Calculated properties

Compound; Space group; Theory; Mean atomic volume [Å³/atom]
V3Rh2Ir; Ima2, No. 46; DFT (r2SCAN); 13.6
La3Ni2Ge7; Cmmm, No. 65; DFT (r2SCAN); 20.1
Ti3Pt7; C2/m; DFT (r2SCAN); 15.2
TiTaSbO6; P-31c; DFT (r2SCAN); 12.5
CsAsCl4; P21, No. 4; r2SCAN+rVV10; 31.6
TlCdMnCl5; C2/c, No. 15; r2SCAN+U+rVV10; 27.6
ScPdIn2; Cmcm, No. 63; DFT (r2SCAN); 20.5
Ca2InSi2; Cmmm, No. 65; DFT (r2SCAN); 24.0
Ni2RhPt; I4/mmm; DFT (r2SCAN); 12.8
CrPd3; I4/mmm, No. 139; DFT (r2SCAN); 14.8
Ba8PdAu2Zn; P2/m, No. 10; DFT (r2SCAN); 49.2
V2AuSn; I4/mmm; DFT (r2SCAN); 16.9
C14H17N3; P-1, No. 2; r2SCAN+rVV10; 9.2
Pd3V2S8; Pbam, No. 55; DFT (r2SCAN); 19.3
Ba2YPuO6; C2/m, No. 12; DFT (r2SCAN); 16.3
Cr2VO6; Pbcn, No. 60; r2SCAN+U; 9.5
Y3Os2O10; P-1, No. 2; DFT (r2SCAN); 11.9
La3RuAu2; Cmmm, No. 65; DFT (r2SCAN); 25.4
SnP4; P21/c; DFT (r2SCAN); 22.4
Mg6GaBi; Amm2, No. 38; DFT (r2SCAN); 22.6
KPbCo2Br8; R-3, No. 148; r2SCAN+U+rVV10; 31.2
Sc6GeTe5; C2/m; DFT (r2SCAN); 24.9
SrCuNpS3; Cmcm, No. 63; DFT (r2SCAN); 22.8
Ca2Rh5InGe2; P4/mbm; DFT (r2SCAN); 17.1
Tl4PbSe3; P4/ncc, No. 130; r2SCAN+rVV10; 28.8
In5Al; Cm, No. 8; DFT (r2SCAN); 25.2
LiEuF3; Pm-3m, No. 221; DFT (r2SCAN); 11.1
YAgAuIn; F-43m; DFT (r2SCAN); 20.9
Ca2CrRuO6; P21/c, No. 14; r2SCAN+U; 11.0
Sr3Ir2Ga9; Immm, No. 71; DFT (r2SCAN); 20.4
NbRh4Ga3; Pmma, No. 51; DFT (r2SCAN); 14.2
CrMnRuSi; Imm2, No. 44; DFT (r2SCAN); 12.9